DFT results

crystal; space group; system; method; remark; result
PtAu2Zn; P4mm; Ni substituting for Zn, 1 in 8; r²SCAN+rVV10; doubtful; ΔE_sub 0.89 eV
BSF; #11; neutral point defect S_i, 24 atoms/cell; r²SCAN+D3(BJ); -; maximum displacement of a host atom from its unrelaxed position 1.635 angstrom
FeKF3; #221; point defect O_F, 4.17% O doping; r²SCAN+rVV10; -; "D(E) averaged from about 0.4 eV below to about 0.4 eV above EF 0.232 states/eV per atom; spin polarization around the Fermi energy -99.99 %; cell spin magnetic moment 33 μ_B; maximum spin magnetic moment on a single atom 3.671 μ_B"
Pb4ZnNi2; #12; -; PBEsol+DMFT; -; "largest paramagnetic-state d-shell local moment at long times 0.055 μ_B; largest instantaneous d-electron local moment 0.948 μ_B; mass enhancement m*/m 1.161"
W2BaO6; #12; point defect Nb_W, site fraction 1/8; r2SCAN; -; "a-axis lattice constant 5.170 angstrom; lattice parameter b 8.938 angstrom; lattice parameter c 5.926 angstrom; average distance from the dopant site to its 6 nearest neighbors 1.994 angstrom; relative variation of the volume per atom 0.268 %"
ordered Hg0.25Zn0.75S; #6; neutral point defect S_Hg (site 2 of 2), 32 atoms/cell; HSE06; -; "calculated largest energy gap near the Fermi level 1.316 eV; calculated E_LUMO − E_HOMO 1.316 eV"
BaAuGa2; R-3m; (11-20) surface, 8.8 Å film; r2SCAN; -; "mean nearest-neighbor separation 2.788 angstrom; slab thickness d between the centres of the outermost atoms 7.162 angstrom; closest atom–atom distance 2.576 angstrom"
Al3Hf4; #65; neutral point defect C_i, 28-atom supercell, Al-rich conditions; PBEsol; doubtful; formation energy E_f 1.29 eV
Al2Sc6O; #225; point defect Se_O, site fraction 1/4; HSE06; -; D(E) averaged from about 0.4 eV below to about 0.4 eV above EF 0.807 states/eV per atom
ScY4As5(001); #87; film 8.5 angstroms in thickness; HSE06; -; workfunction 3.95 eV
PtSnS4; #156; neutral point defect Sn_Pt, 24 atoms/cell; LDA; -; "calculated largest energy gap near the Fermi level 0.565 eV; calculated E_LUMO − E_HOMO 0.565 eV"
La2IrPt3Ga4; C222; -; rev-vdW-DF2; -; D(E) averaged from about 0.4 eV below to about 0.4 eV above EF 0.565 states/eV per atom